When a neutral Ra-site vacancy in RaSr2F6 in I4/mmm (36-atom supercell) is calculated with DFT-HSE06, the calculated largest spacing between adjacent energy levels near the Fermi level is 7.418 eV, the calculated HOMO-LUMO gap is 0.027 eV, the total spin moment m_s of the cell is 2 μ_B and the largest atomic spin magnetic moment is 0.206 μ_B. We ran DFT (LDA) on a neutral Zn vacancy (8-fold site) in Ca2AgZn5 in P21/m (32-atom cell, from the pure elements) (remark: doubtful: it includes the strain energy of another functional's geometry) and found that its formation enthalpy is 1.2 eV. We ran BLYP on a neutral Ga-site vacancy in Mg3Ag7Ga2 in I4/mmm (24-atom supercell) and found that its density of states N(E) averaged over approximately E_F ± 0.4 eV is 0.282 states/eV per atom. We ran DFT-PBEsol on NaAlSe2 in I-42d (remark: without LO-TO splitting) and found that its highest optical phonon frequency at Γ is 379 1/cm. We ran DFT-HSE06 on a (10-10) film of CaMgAu2 (about 9 Å thick (on the ordered crystal's own axes), with Pd for the outermost Au) and found that its vacuum work function is 3.2 eV. We ran vdW-DF-C09 on As substituting for P in Y6SbP2Se3 in P-1 (1-in-6 replacement) and found that its density of states N(E) averaged over approximately E_F ± 0.4 eV is 0.330 states/eV per atom. When TaPd2 in Immm is calculated with v2-sregTM, the density of states N(E) averaged over approximately E_F ± 0.4 eV is 0.589 states/eV per atom. We ran optB86b-vdW on Bi substituting for Zr in ZrS in I41md (1-in-18 replacement) (remark: doubtful: it includes the strain energy of another functional's geometry) and found that its energy of substitution is 4.5 eV. We ran MS1 on Nb substituting for Mo in MoFeIr6 in P4/mmm (1-in-4 replacement) (remark: not the ground state; doubtful: it includes the strain energy of another functional's geometry) and found that its energy of substitution is -1.1 eV. When a neutral Te-site vacancy (site 2 of 3) in Ge5Te6 in C2/m (33-atom supercell) is calculated with rVV10, the density of states N(E) averaged over approximately E_F ± 0.4 eV is 0.358 states/eV per atom. When Ti2Pd3 in Cmcm is calculated with DFT-HSE06, the calculated band gap is 0.0 eV. When the (100) surface of Y2VAsO8 in I-4m2 (3.5 Å film) is calculated with DFT-PBEsol, the γ_surf is 0.7 J/m². We ran DFT-PBEsol on a KAuI4(001) slab in P21/c (6.8 Å slab) and found that its IP is 5.3 eV. We ran MS1 on In substituting for Mg (next to 4 Mg and 12 Zn) in Mg3TiZn8 in P3m1 (1-in-9 replacement) and found that its density of states N(E) averaged over approximately E_F ± 0.4 eV is 0.464 states/eV per atom. When a Ga5PAs4(100) slab in I-4m2 (6.0 Å slab) is calculated with r2SCAN+D3(BJ), the conduction band minimum below the vacuum level is 4.8 eV. We ran WC on Si substituting for Fe in L12 FePt3 in Pm-3m (1-in-8 replacement) (remark: not the ground state) and found that its density of states N(E) averaged over approximately E_F ± 0.4 eV is 1.039 states/eV per atom, its spin polarisation of the electronic states near the Fermi level is -34.70 %, its total spin moment m_s of the cell is 29.59 μ_B and its largest atomic spin magnetic moment is 3.228 μ_B. When AgSnSiAs3 in P1 is calculated with DFT (LDA), the calculated band gap is 0.0 eV. We ran DFT-HSE06 on a Mg3Au4Zn(110) slab in P4/mmm (9.2 Å slab) (remark: doubtful: it includes the strain energy of another functional's geometry) and found that its γ_surf is 0.9 J/m². When AcZn2VN4 in I-42m is calculated with BEEF-vdW (remark: doubtful: it includes the strain energy of another functional's geometry), the formation energy per atom is -0.6 eV atom⁻¹. We ran DFT-PBEsol on an AgZnGaTe3(010) slab in Cm (10.8 Å slab) and found that its conduction band minimum below the vacuum level is 3.8 eV. When Bi substituting for Sc (6-fold site) in Sc7CBr12 in R3 (14.3% Bi) is calculated with optB86b-vdW (remark: doubtful: a missing or small moment may come from starting with too little spin, or none), the density of states N(E) averaged over approximately E_F ± 0.4 eV is 0.384 states/eV per atom. We ran DFT (LDA) on Se substituting for Cl (site 2 of 2) in NiCl2 in P63mc (1-in-16 replacement) (remark: doubtful: it includes the strain energy of another functional's geometry) and found that its energy of substitution is 1.6 eV. When a BaSr2Cu(11-20) slab in R-3m (8.7 Å slab) is calculated with DFT-HSE06, the vacuum work function is 2.4 eV. When Pd6AuSb2 in C2/m is calculated with DFT-PBEsol (remark: without LO-TO splitting), the highest optical phonon frequency at Γ is 201 1/cm. When the (100) surface of BaSrCa2Sb2O in I4mm (12.0 Å film) is calculated with DFT (LDA) (remark: doubtful: it includes the strain energy of another functional's geometry), the γ_surf is 1.0 J/m². When a neutral Cu-on-In antisite in CuIn4AlO8 in F-43m (28-atom cell, from the pure elements) is calculated with DFT-r2SCAN, the formation enthalpy is 1.6 eV. When a neutral native Cu interstitial in CuNiIrS4 in Imma (pure-element reservoirs, 28-atom supercell) is calculated with PET-OMat-S (machine-learned potential), the formation enthalpy is 0.9 eV. We ran DFT-r2SCAN on Cl substituting for S in Sc4SbS2 in P21/m (1-in-8 replacement) and found that its cell parameter a is 3.822 Å, its lattice constant b is 12.37 Å, its lattice constant c is 6.348 Å, its average of the 6 shortest interatomic distances from the doping site is 2.641 Å and its volume change per atom is 0.173 %. We ran rSCAN on a SrCaSi(110) slab in F-43m (12.9 Å slab) (remark: doubtful: it includes the strain energy of another functional's geometry) and found that its γ_surf is 0.7 J/m². We ran DFT-HSE06 on Mg6Te5Se in C2/m and found that its bulk modulus B_0 is 52 GPa. We ran DFT-r2SCAN on Au substituting for Ir (next to 12 Ir) in CrIr7 in Fm-3m (1 in 28) (remark: doubtful) and found that its total spin moment m_s of the cell is 8.13 μ_B. We ran DFT-PBEsol on Ag10Zn2AsP in I4/mmm and found that its density of states N(E) averaged over approximately E_F ± 0.4 eV is 0.325 states/eV per atom, its VRH shear modulus G is 25.93 GPa, its Hill-averaged Young's modulus is 71.56 GPa, its highest Γ-point phonon frequency of the simulation cell is 249.0 1/cm, its mixing energy relative to Ag5ZnP and Ag5ZnAs in the P4/mmm structure is 1.476 meV atom⁻¹ and its Voigt-Reuss-Hill Poisson ratio ν_VRH is 0.380.